We ran HSE06 on r2SCAN geometries on an O atom (bonded to 3 Ga; 2.70 Å from the defect) at an O vacancy holding one H (charge +1; as H on metal; the missing O was bonded to 3 Ga; nearest metals Ga at 1.9 Å, Ga at 2.0 Å, Ga at 2.4 Å, Ga at 2.8 Å and Ga at 3.6 Å) in amorphous Ga$_2$O$_3$ (a-Ga$_2$O$_3$) (remark: such values missed their lab check; a learned potential made the glass) and found that its quadrupole coupling C_Q of ¹⁷O is 6.09 MHz. When one impact of a neutral 50 eV Ar atom on amorphous SiO2 with 2.1 OSiMe3 and 2.1 OH per nm² (incident along the normal, aimed at a point 0.1 Å from the highest Si atom, on a line that passes 1.55 Å from H 1.8 Å above the top and 1.67 Å from H 1.9 Å above the top, slab at 0 K) is calculated with RPBE on r2SCAN geometries (remark: not checked against measurements; a longer run might end differently; one trajectory, not a mean; a learned potential made the glass), the lasting energy change (of the relaxed slab and whatever left it, at rest, over the untouched slab and the free projectile) is 4.16 eV. When gaseous Ti(NMe2)3(O2CH) (name: tris(dimethylamido)(formato)titanium) is calculated with binary-encounter-Bethe (BEB) theory on G0W0 levels//ωB97X-D3(BJ) (remark: not checked against measurements), the electron-impact ionization rate coefficient (Maxwellian electrons, kT = 2 eV) is 1.2e-15 m³/s, the electron-impact ionization rate coefficient (Maxwellian electrons, kT = 3 eV) is 8.2e-15 m³/s, the electron-impact ionization rate coefficient (Maxwellian electrons, kT = 5 eV) is 4.9e-14 m³/s and the electron-impact ionization rate coefficient (Maxwellian electrons, kT = 10 eV) is 2.5e-13 m³/s. When the aqueous conversion of [WO(C2H4NO2)(OH)2(H2O)] (distorted octahedral, doublet, ligand bound by 1 amine N and 1 carboxyl O) to [WO(C2H5NO2)(OH)3] (trigonal bipyramidal, doublet, ligand bound by 1 carboxyl O, protonated at amine N) (balanced by liquid water; ligand, in any protonation state: glycinate) is calculated with r2SCAN-D4/SMD//B3LYP-D4 with no outer waters (remark: not checked against measurements), the standard Gibbs energy change at 25 °C is -0.5 kJ/mol. We ran HSE06+rVV10 on r2SCAN+rVV10 geometries on Sr adatom on a free-standing 1H-MoTe$_2$ monolayer containing a single top-layer Te vacancy (at its adsorption site for approach from above, sheet supercell of 62 atoms) and found that its highest filled level relative to the vacuum (on the atom's side) is -4.78 eV and its lowest empty level relative to the vacuum (on the atom's side) is -3.37 eV. We ran r2SCAN on HSE06 geometries on the Mg$_\text{Ti}$–N$_\text{O}$ center in anatase TiO$_2$ (charge 0, spin 1/2, about Cs symmetry, nucleus: O with 1 N at 1.36 Å and 3 Ti at 2.06 to 2.60 Å, 1.36 Å from the atom with the most spin) (remark: in a test radical the isotropic part was over 25% off the all-electron value) and found that its isotropic ¹⁷O hyperfine coupling a is -46.3 MHz and its axial ¹⁷O hyperfine coupling b (A∥ = a + 2b) is -51.8 MHz. When the gas-phase reaction Ta(OH)$_2$Br$_3$ + H$_2$O → Ta(OH)$_3$Br$_2$ + HBr is calculated with ωB97X-D3(BJ), the transition-state entropy at 298 K and 1 bar (relative to the separated reactants, singlet path, step 1 of 2) is -161.0 J/(mol K) and the zero-point contribution to the transition-state enthalpy (relative to the separated reactants, singlet path, step 1 of 2) is 7.7 kJ/mol. When Si-substituted Pca2₁ Hf$_{0.25}$Zr$_{0.75}$O$_2$, 6.25% of cation sites (cell and ions relaxed to zero stress, single Zr$_{23}$Hf$_7$Si$_2$O$_{64}$ SQS cell, single-domain state, 1 along the long axis, 3 along P measured from the fluorite phase) is calculated with r2SCAN+rVV10 (remark: not checked against measurements; a more distorted form of the stress-free polar phase is lower), the elastic constant C11 is 301 GPa, the elastic constant C22 is 384 GPa, the elastic constant C33 is 377 GPa, the elastic constant C23 is 139 GPa, the elastic constant C13 is 92 GPa and the elastic constant C12 is 127 GPa. When an O atom (bonded to 4 In; 3.20 Å from the defect) at an O vacancy holding two H (charge +2; as one H on metal and a hydroxyl; the missing O was bonded to 2 In and 1 Zn; nearest metals Zn at 1.9 Å, In at 2.3 Å, In at 2.5 Å, Zn at 2.7 Å and In at 3.4 Å) in indium zinc oxide (amorphous, 5 In per 1 Zn) is calculated with r²SCAN (remark: not checked against measurements; a learned potential made the glass; without the cell's charged background, about 0.2 eV higher per unit of positive charge; with the core hole its sign may differ), the initial-state O 1s binding-energy shift (relative to its element's mean in the defect-free film) is 0.01 eV and the initial-state O 1s binding-energy shift (relative to the same atom without the defect) is -0.07 eV. We ran HSE06 ΔSCF on r2SCAN+rVV10 geometries on a C atom (in a molecule with no bond to the surface; bonded to H, 2 C and Ru; one of 8 alike) of intact adsorbed Ru(EtCp)2 on β-Si$_3$N$_4$(0001) termination carrying 6.0 NH$_2$ + 6.0 NH per nm² (surface coverage 0.67 nm⁻²) (remark: its lab check passed, but had no case like this) and found that its core-level C 1s binding energy (from the vacuum level of the adsorbate-free surface, calibrated to one measured line) is 289.09 eV. We ran HSE06 on a near-interface interstitial O atom in the Al$_2$SiO$_5$-on-GaN(0001) stack (1.3 Å into the amorphous Al2SiO5 from interface 2, the N face, (000-1), of GaN against Al2SiO5, bonded to 2 Al + 1 Si at charge +2, bonded to 3 Al at charge -2, Fermi level at the VBM of GaN, against O2 molecules) (remark: one site in one model; includes a wider rearrangement of the stack; its depth differs with its charge; not checked against measurements) and found that its formation energy (charge -2) is 3.23 eV. When the Mo$_\text{Al}$ defect in corundum (Al$_2$O$_3$) (charge +2, spin 1/2, about C1 symmetry, nucleus: O with 3 Al at 1.89 to 2.05 Å and 1 Mo at 1.93 Å, 1.93 Å from the atom with the most spin) is calculated with r2SCAN on HSE06 geometries, the quadrupole coupling eQVzz/h of ¹⁷O is 2.97 MHz and the net spin on the atom (in its Voronoi cell) is 0.073 electrons. When gaseous ZrCp (name: (cyclopentadienyl)zirconium) is calculated with G0W0@ωB97X-D3(BJ)//ωB97X-D3(BJ) (remark: not checked against measurements; a ground state's spin is unsure), the binding energy of occupied level 7 (counted from the highest, with levels of like energy grouped) is 13.7 eV, the binding energy of occupied level 8 (counted from the highest, with levels of like energy grouped) is 17.4 eV, the binding energy of occupied level 9 (counted from the highest, with levels of like energy grouped) is 17.9 eV, the binding energy of occupied level 10 (counted from the highest, with levels of like energy grouped) is 22.3 eV, the binding energy of occupied level 11 (counted from the highest, with levels of like energy grouped) is 26.6 eV and the binding energy of occupied level 12 (counted from the highest, with levels of like energy grouped) is 33.8 eV. We ran HSE06 ΔSCF on r2SCAN+rVV10 geometries on a Cl atom (in Cl5W; bonded to W; Cl-W 2.34 Å) of reacted WCl6 (split into Cl5W (on Hf and O) and Cl (on Hf)) on amorphous HfO$_2$ bearing 6.7 OH groups per square nanometer (surface coverage 0.84 nm⁻²) (remark: not checked against measurements; one small patch, and a learned potential made the glass; other products may be lower; less sure, as electrons probably drifted into a level that the hole pulls down) and found that its core-level Cl 2p3/2 binding-energy shift (relative to Cl bonded to W in gaseous WCl6) is -2.27 eV. When a free-standing (010) slab, 1.24 nm thick, of TiSi$_2$ (Fddd) (shortest axis a, longest axis c, slab of 18 atomic planes terminated by Si on both sides, cut 0.72 Å above the next Ti plane, top face carrying an ordered Cl layer at 4.9 atoms nm⁻², at 300 K with current in the [100] direction, resolved by projection onto atom-centred spheres) is calculated with r²SCAN, the share of the ballistic conductance (on the adsorbed Cl) is 1.1 %, the share of the ballistic conductance (layer 1 from the top, Si) is 1.5 %, the share of the ballistic conductance (layer 2 from the top, Ti) is 12.5 %, the share of the ballistic conductance (layer 3 from the top, Si) is 1.1 %, the share of the ballistic conductance (layer 4 from the top, Si) is 1.2 % and the share of the ballistic conductance (layer 5 from the top, Ti) is 9.8 %. When B on Si's site next to a vacancy of Si in 3C-SiC (F-43m) (in its lowest form at each charge) is calculated with HSE06 (remark: the spin is unsure; the pair may not be bound; not checked against measurements), the transition level above the valence band top at a hydrostatic volume change of -1.5% (-1/-2) is 1.845 eV, the transition level above the valence band top at a hydrostatic volume change of +1.5% (-1/-2) is 1.861 eV, the transition level above the valence band top at -2% biaxial strain in the (001) plane in the most favourable orientation (-1/-2) is 1.754 eV, the transition level above the valence band top at +2% biaxial strain in the (001) plane in the most favourable orientation (-1/-2) is 1.714 eV, the transition level above the valence band top at -1% strain under uniaxial stress along [110] in the most favourable orientation (-1/-2) is 1.768 eV and the transition level above the valence band top at +1% strain under uniaxial stress along [110] in the most favourable orientation (-1/-2) is 1.800 eV.